r2SCAN meta-GGA gives La2Ni2Ru [C2/c] a plasma frequency of 2.41 eV, a rms Fermi velocity of 2.25 ×10⁵ m/s, a resistivity times mean free path of 20.6 ×10⁻¹⁶ Ω m², a lowest plasma frequency of 2.01 eV, a highest plasma frequency of 2.99 eV and a resistivity times mean free path along best axis of 14.1 ×10⁻¹⁶ Ω m².
r2SCAN meta-GGA gives Sr4NiRh2C5 [C2/m] a plasma frequency of 1.80 eV, a rms Fermi velocity of 2.38 ×10⁵ m/s, a resistivity times mean free path of 41.6 ×10⁻¹⁶ Ω m², a lowest plasma frequency of 0.65 eV, a highest plasma frequency of 2.61 eV and a resistivity times mean free path along best axis of 21.6 ×10⁻¹⁶ Ω m².
r2SCAN meta-GGA predicts that Y2RuB10 [Pbam] has a plasma frequency of 2.44 eV, a rms Fermi velocity of 4.95 ×10⁵ m/s, a resistivity times mean free path of 42.6 ×10⁻¹⁶ Ω m², a lowest plasma frequency of 2.09 eV, a highest plasma frequency of 3.00 eV and a resistivity times mean free path along best axis of 30.3 ×10⁻¹⁶ Ω m².
r2SCAN meta-GGA predicts that Sc3Zn2Al3 [Cmcm] has a plasma frequency of 2.72 eV, a rms Fermi velocity of 3.24 ×10⁵ m/s, a resistivity times mean free path of 23.1 ×10⁻¹⁶ Ω m², a lowest plasma frequency of 2.59 eV, a highest plasma frequency of 2.80 eV and a resistivity times mean free path along best axis of 22.1 ×10⁻¹⁶ Ω m².
r2SCAN meta-GGA gives Mg4RuPtSi2 [P-6m2] a plasma frequency of 4.92 eV, a rms Fermi velocity of 9.33 ×10⁵ m/s, a resistivity times mean free path of 19.9 ×10⁻¹⁶ Ω m², a lowest plasma frequency of 0.51 eV, a highest plasma frequency of 6.02 eV and a resistivity times mean free path along best axis of 13.3 ×10⁻¹⁶ Ω m².
r2SCAN meta-GGA predicts that CuAuZn2 [I4/mmm] has a plasma frequency of 9.42 eV, a rms Fermi velocity of 14.0 ×10⁵ m/s, a resistivity times mean free path of 7.85 ×10⁻¹⁶ Ω m², a lowest plasma frequency of 9.09 eV, a highest plasma frequency of 10.05 eV and a resistivity times mean free path along best axis of 7.11 ×10⁻¹⁶ Ω m².
r2SCAN meta-GGA predicts that CoNiPt2 [P4/mmm] has a plasma frequency of 6.42 eV, a rms Fermi velocity of 5.39 ×10⁵ m/s, a resistivity times mean free path of 7.93 ×10⁻¹⁶ Ω m², a lowest plasma frequency of 6.01 eV, a highest plasma frequency of 6.61 eV and a resistivity times mean free path along best axis of 7.41 ×10⁻¹⁶ Ω m².
r²SCAN+U predicts that BaW6O18 [P6mm] has a plasma frequency of 3.49 eV, a rms Fermi velocity of 7.89 ×10⁵ m/s, a resistivity times mean free path of 32.2 ×10⁻¹⁶ Ω m², a lowest plasma frequency of 2.72 eV, a highest plasma frequency of 4.66 eV and a resistivity times mean free path along best axis of 18.4 ×10⁻¹⁶ Ω m².
r2SCAN meta-GGA predicts that ZrPdAl [P-62m] has a plasma frequency of 2.79 eV, a rms Fermi velocity of 4.22 ×10⁵ m/s, a resistivity times mean free path of 27.1 ×10⁻¹⁶ Ω m², a lowest plasma frequency of 1.10 eV, a highest plasma frequency of 4.57 eV and a resistivity times mean free path along best axis of 10.2 ×10⁻¹⁶ Ω m².
r2SCAN meta-GGA predicts that YCu3Zn2 [Cmmm] has a plasma frequency of 5.83 eV, a rms Fermi velocity of 6.10 ×10⁵ m/s, a resistivity times mean free path of 9.83 ×10⁻¹⁶ Ω m², a lowest plasma frequency of 5.39 eV, a highest plasma frequency of 6.61 eV and a resistivity times mean free path along best axis of 7.81 ×10⁻¹⁶ Ω m².
r2SCAN meta-GGA predicts that TmCoC [P42/mmc] has a plasma frequency of 1.07 eV, a rms Fermi velocity of 1.56 ×10⁵ m/s, a resistivity times mean free path of 68.9 ×10⁻¹⁶ Ω m², a lowest plasma frequency of 1.02 eV, a highest plasma frequency of 1.10 eV and a resistivity times mean free path along best axis of 68.7 ×10⁻¹⁶ Ω m².
r2SCAN meta-GGA predicts that Mg14MnCu [P-6m2] has a plasma frequency of 5.15 eV, a rms Fermi velocity of 7.48 ×10⁵ m/s, a resistivity times mean free path of 15.0 ×10⁻¹⁶ Ω m², a lowest plasma frequency of 4.95 eV, a highest plasma frequency of 5.24 eV and a resistivity times mean free path along best axis of 14.5 ×10⁻¹⁶ Ω m².
r2SCAN meta-GGA predicts that Mg3In2Sn4 [C2/m] has a plasma frequency of 6.50 eV, a rms Fermi velocity of 9.72 ×10⁵ m/s, a resistivity times mean free path of 11.9 ×10⁻¹⁶ Ω m², a lowest plasma frequency of 6.34 eV, a highest plasma frequency of 6.69 eV and a resistivity times mean free path along best axis of 11.3 ×10⁻¹⁶ Ω m².
r2SCAN meta-GGA gives YbCu4Al8 [I4/mmm] a plasma frequency of 4.39 eV, a rms Fermi velocity of 6.89 ×10⁵ m/s, a resistivity times mean free path of 18.4 ×10⁻¹⁶ Ω m², a lowest plasma frequency of 4.20 eV, a highest plasma frequency of 4.75 eV and a resistivity times mean free path along best axis of 16.2 ×10⁻¹⁶ Ω m².
r2SCAN meta-GGA gives YAgGa2Al2 [P-3m1] a plasma frequency of 3.89 eV, a rms Fermi velocity of 8.25 ×10⁵ m/s, a resistivity times mean free path of 28.1 ×10⁻¹⁶ Ω m², a lowest plasma frequency of 3.78 eV, a highest plasma frequency of 3.95 eV and a resistivity times mean free path along best axis of 27.5 ×10⁻¹⁶ Ω m².
r2SCAN meta-GGA gives Pd2PtSb [P4/mmm] a plasma frequency of 4.80 eV, a rms Fermi velocity of 4.27 ×10⁵ m/s, a resistivity times mean free path of 10.6 ×10⁻¹⁶ Ω m², a lowest plasma frequency of 3.94 eV, a highest plasma frequency of 5.18 eV and a resistivity times mean free path along best axis of 9.20 ×10⁻¹⁶ Ω m².